[scalar-relativistic ωB97M-V] isolated neutral Kr–Ag atom pair, state: lowest found, energy reference: free atoms (remark: not checked against measurements): V(r = 2.2 Å) = 1.488 eV, V(r = 2.4 Å) = 0.705 eV, V(r = 2.6 Å) = 0.335 eV, V(r = 2.8 Å) = 0.153 eV, V(r = 3 Å) = 0.062 eV
[scalar-relativistic r²SCAN] isolated neutral Ar–Ni atom pair, state: lowest found, energy reference: free atoms (remark: not checked against measurements): V(r = 1.8 Å) = 1.536 eV, V(r = 2 Å) = 0.698 eV, V(r = 2.2 Å) = 0.280 eV, V(r = 2.4 Å) = 0.123 eV, V(r = 2.6 Å) = 0.058 eV, V(r = 2.8 Å) = 0.026 eV
[scalar-relativistic MP2] an isolated pair of neutral Nb and Sn atoms, lowest electronic state found, relative to the separate atoms (remark: not checked against measurements): V(r = 1.1 Å) = 155.9 eV, V(r = 1.2 Å) = 104.4 eV, V(r = 1.3 Å) = 69.97 eV, V(r = 1.4 Å) = 46.51 eV, V(r = 1.5 Å) = 30.52 eV, V(r = 1.6 Å) = 19.74 eV
[scalar-relativistic ωB97M-V] isolated neutral Rh–Pb atom pair, state: lowest found, energy reference: free atoms (remark: not checked against measurements; lacks spin-orbit coupling, which matters here): V(r = 1.1 Å) = 199.4 eV, V(r = 1.2 Å) = 130.2 eV, V(r = 1.3 Å) = 85.28 eV, V(r = 1.4 Å) = 55.05 eV, V(r = 1.5 Å) = 34.81 eV, V(r = 1.6 Å) = 21.31 eV
[scalar-relativistic LDA] an isolated pair of neutral Ne and Os atoms, lowest electronic state found, relative to the separate atoms (remark: not checked against measurements): V(r = 0.25 Å) = 7254.8 eV, V(r = 0.3 Å) = 4644.1 eV, V(r = 0.35 Å) = 3090.9 eV, V(r = 0.4 Å) = 2142.2 eV, V(r = 0.45 Å) = 1529.7 eV, V(r = 0.5 Å) = 1111.2 eV
[scalar-relativistic PBE0] isolated neutral Be–Kr atom pair, state: lowest found, energy reference: free atoms (remark: not checked against measurements): V(r = 0.35 Å) = 900.3 eV, V(r = 0.4 Å) = 654.3 eV, V(r = 0.45 Å) = 479.8 eV, V(r = 0.5 Å) = 357.7 eV, V(r = 0.6 Å) = 211.0 eV, V(r = 0.7 Å) = 134.2 eV
[scalar-relativistic Hartree-Fock] isolated neutral Ti–Tl atom pair, state: lowest found, energy reference: free atoms (remark: not checked against measurements): V(r = 0.3 Å) = 10000.2 eV, V(r = 0.35 Å) = 6700.9 eV, V(r = 0.4 Å) = 4593.8 eV, V(r = 0.45 Å) = 3244.6 eV, V(r = 0.5 Å) = 2362.4 eV, V(r = 0.6 Å) = 1325.8 eV
[scalar-relativistic CCSD(T)] an isolated pair of neutral B and Br atoms, lowest electronic state found, relative to the separate atoms (remark: not checked against measurements): V(r = 0.4 Å) = 757.3 eV, V(r = 0.45 Å) = 546.4 eV, V(r = 0.5 Å) = 402.3 eV, V(r = 0.6 Å) = 232.3 eV, V(r = 0.7 Å) = 143.8 eV, V(r = 0.8 Å) = 91.80 eV
[scalar-relativistic Hartree-Fock] isolated neutral Ar–Tl atom pair, state: lowest found, energy reference: free atoms (remark: not checked against measurements): V(r = 0.3 Å) = 8457.9 eV, V(r = 0.35 Å) = 5712.0 eV, V(r = 0.4 Å) = 3968.7 eV, V(r = 0.45 Å) = 2823.3 eV, V(r = 0.5 Å) = 2060.9 eV, V(r = 0.6 Å) = 1176.5 eV
[scalar-relativistic r²SCAN] an isolated pair of neutral Sc and Cu atoms, lowest electronic state found, relative to the separate atoms (remark: not checked against measurements): V(r = 0.2 Å) = 11228.0 eV, V(r = 0.25 Å) = 6840.0 eV, V(r = 0.3 Å) = 4391.7 eV, V(r = 0.35 Å) = 2972.8 eV, V(r = 0.4 Å) = 2107.7 eV, V(r = 0.45 Å) = 1538.6 eV
[scalar-relativistic r²SCAN] isolated neutral As–Os atom pair, state: lowest found, energy reference: free atoms (remark: not checked against measurements; lacks spin-orbit coupling, which matters here): V(r = 1 Å) = 192.0 eV, V(r = 1.1 Å) = 120.1 eV, V(r = 1.2 Å) = 74.61 eV, V(r = 1.3 Å) = 46.11 eV, V(r = 1.4 Å) = 27.52 eV, V(r = 1.5 Å) = 15.12 eV
[scalar-relativistic MP2] an isolated pair of neutral Ca and Zn atoms, lowest electronic state found, relative to the separate atoms (remark: not checked against measurements): V(r = 1.2 Å) = 39.33 eV, V(r = 1.8 Å) = 6.466 eV, V(r = 2 Å) = 3.945 eV, V(r = 2.2 Å) = 2.467 eV, V(r = 2.4 Å) = 1.383 eV, V(r = 2.6 Å) = 0.735 eV
[scalar-relativistic PBE0] isolated neutral B–Ni atom pair, state: lowest found, energy reference: free atoms (remark: not checked against measurements): V(r = 0.1 Å) = 9938.1 eV, V(r = 0.125 Å) = 6922.5 eV, V(r = 0.15 Å) = 5038.2 eV, V(r = 0.2 Å) = 2875.9 eV, V(r = 0.25 Å) = 1762.8 eV, V(r = 0.3 Å) = 1148.6 eV
[scalar-relativistic PBE0] isolated neutral K–Pb atom pair, state: lowest found, energy reference: free atoms (remark: not checked against measurements): V(r = 0.7 Å) = 735.4 eV, V(r = 0.8 Å) = 449.5 eV, V(r = 0.9 Å) = 286.7 eV
[scalar-relativistic Hartree-Fock] an isolated pair of neutral C and Pt atoms, lowest electronic state found, relative to the separate atoms (remark: not checked against measurements): V(r = 0.2 Å) = 7371.4 eV, V(r = 0.25 Å) = 4534.6 eV, V(r = 0.3 Å) = 2969.0 eV, V(r = 0.35 Å) = 2001.9 eV, V(r = 0.4 Å) = 1387.6 eV, V(r = 0.45 Å) = 990.4 eV
[scalar-relativistic PBE0] isolated neutral Al–Tc atom pair, state: lowest found, energy reference: free atoms (remark: not checked against measurements): V(r = 0.2 Å) = 10256.7 eV, V(r = 0.25 Å) = 6288.5 eV, V(r = 0.3 Å) = 4104.8 eV, V(r = 0.35 Å) = 2835.0 eV, V(r = 0.4 Å) = 2041.6 eV, V(r = 0.45 Å) = 1482.3 eV
[scalar-relativistic r²SCAN] an isolated pair of neutral Se and Os atoms, lowest electronic state found, relative to the separate atoms (remark: not checked against measurements): V(r = 0.8 Å) = 526.6 eV, V(r = 0.9 Å) = 323.2 eV, V(r = 1 Å) = 201.6 eV
[scalar-relativistic ωB97M-V] an isolated pair of neutral F and Te atoms, lowest electronic state found, relative to the separate atoms (remark: not checked against measurements): V(r = 0.5 Å) = 925.1 eV, V(r = 0.6 Å) = 522.5 eV, V(r = 0.7 Å) = 314.7 eV, V(r = 0.8 Å) = 198.3 eV, V(r = 0.9 Å) = 124.9 eV, V(r = 1 Å) = 75.12 eV
[scalar-relativistic CCSD(T)] isolated neutral P–Pb atom pair, state: lowest found, energy reference: free atoms (remark: not checked against measurements; lacks spin-orbit coupling, which matters here): V(r = 1 Å) = 147.3 eV, V(r = 1.1 Å) = 95.38 eV, V(r = 1.2 Å) = 62.67 eV, V(r = 1.3 Å) = 41.26 eV, V(r = 1.4 Å) = 26.83 eV, V(r = 1.5 Å) = 16.93 eV
[scalar-relativistic PBE0] an isolated pair of neutral Sb and Os atoms, lowest electronic state found, relative to the separate atoms (remark: not checked against measurements): V(r = 0.4 Å) = 8414.9 eV, V(r = 0.45 Å) = 5835.4 eV, V(r = 0.5 Å) = 4181.6 eV, V(r = 0.6 Å) = 2302.9 eV, V(r = 0.7 Å) = 1321.3 eV, V(r = 0.8 Å) = 779.8 eV
[scalar-relativistic PBE0] isolated neutral K–Pt atom pair, state: lowest found, energy reference: free atoms (remark: not checked against measurements): V(r = 0.7 Å) = 657.5 eV, V(r = 0.8 Å) = 388.5 eV, V(r = 0.9 Å) = 234.2 eV
[scalar-relativistic Hartree-Fock] isolated neutral Al–Ge atom pair, state: lowest found, energy reference: free atoms (remark: not checked against measurements): V(r = 0.5 Å) = 831.7 eV, V(r = 0.6 Å) = 490.2 eV, V(r = 0.7 Å) = 284.9 eV, V(r = 0.8 Å) = 168.3 eV, V(r = 0.9 Å) = 104.2 eV, V(r = 1 Å) = 67.71 eV
[scalar-relativistic MP2] isolated neutral Ag–Sn atom pair, state: lowest found, energy reference: free atoms (remark: not checked against measurements): V(r = 0.9 Å) = 414.1 eV, V(r = 1 Å) = 267.9 eV, V(r = 1.1 Å) = 175.5 eV, V(r = 1.2 Å) = 113.0 eV, V(r = 1.3 Å) = 71.76 eV, V(r = 1.4 Å) = 45.43 eV
[scalar-relativistic Hartree-Fock] isolated neutral Ga–Te atom pair, state: lowest found, energy reference: free atoms (remark: not checked against measurements; the basis may hold a barely bound electron too tightly): V(r = 0.4 Å) = 4635.6 eV
[scalar-relativistic ωB97M-V] an isolated pair of neutral Os atoms, lowest electronic state found, relative to the separate atoms (remark: not checked against measurements; lacks spin-orbit coupling, which matters here): V(r = 1.1 Å) = 175.2 eV, V(r = 1.2 Å) = 104.8 eV, V(r = 1.3 Å) = 61.65 eV, V(r = 1.4 Å) = 35.02 eV, V(r = 1.5 Å) = 18.84 eV, V(r = 1.6 Å) = 9.147 eV
[scalar-relativistic Hartree-Fock] isolated neutral Cl–I atom pair, state: lowest found, energy reference: free atoms (remark: not checked against measurements): V(r = 0.6 Å) = 968.7 eV, V(r = 0.7 Å) = 583.1 eV, V(r = 0.8 Å) = 369.7 eV, V(r = 0.9 Å) = 247.1 eV, V(r = 1 Å) = 168.4 eV, V(r = 1.1 Å) = 115.8 eV
[scalar-relativistic Hartree-Fock] an isolated pair of neutral Li and Cd atoms, lowest electronic state found, relative to the separate atoms (remark: not checked against measurements): V(r = 0.1 Å) = 9665.4 eV, V(r = 0.125 Å) = 6659.5 eV, V(r = 0.15 Å) = 4838.2 eV, V(r = 0.2 Å) = 2868.4 eV, V(r = 0.25 Å) = 1857.3 eV, V(r = 0.3 Å) = 1242.2 eV
[scalar-relativistic CCSD(T)] isolated neutral N–Ba atom pair, state: lowest found, energy reference: free atoms (remark: not checked against measurements): V(r = 0.2 Å) = 7175.6 eV, V(r = 0.25 Å) = 4422.5 eV, V(r = 0.35 Å) = 2035.1 eV, V(r = 0.4 Å) = 1463.7 eV, V(r = 0.45 Å) = 1066.9 eV, V(r = 0.5 Å) = 787.3 eV
[scalar-relativistic MP2] isolated neutral He–S atom pair, state: lowest found, energy reference: free atoms (remark: not checked against measurements): V(r = 0.6 Å) = 63.63 eV, V(r = 0.7 Å) = 35.56 eV, V(r = 0.8 Å) = 20.11 eV, V(r = 0.9 Å) = 11.61 eV, V(r = 1 Å) = 6.974 eV, V(r = 1.1 Å) = 4.475 eV
[scalar-relativistic CCSD(T)] isolated neutral Ar–Br atom pair, state: lowest found, energy reference: free atoms (remark: not checked against measurements): V(r = 0.9 Å) = 186.4 eV, V(r = 1 Å) = 125.5 eV, V(r = 1.1 Å) = 83.59 eV, V(r = 1.2 Å) = 55.91 eV, V(r = 1.3 Å) = 37.99 eV, V(r = 1.4 Å) = 26.49 eV
[scalar-relativistic MP2] isolated neutral Ne–Kr atom pair, state: lowest found, energy reference: free atoms (remark: the same calculation in r2SCAN missed its lab check on noble gases' repulsion below 80 eV): V(r = 2.8 Å) = 0.082 eV, V(r = 3 Å) = 0.029 eV
[scalar-relativistic r²SCAN] an isolated pair of neutral O and Hg atoms, lowest electronic state found, relative to the separate atoms (remark: not checked against measurements): V(r = 0.2 Å) = 10009.8 eV, V(r = 0.25 Å) = 6206.8 eV, V(r = 0.3 Å) = 4013.8 eV, V(r = 0.35 Å) = 2694.0 eV, V(r = 0.4 Å) = 1880.4 eV, V(r = 0.45 Å) = 1352.1 eV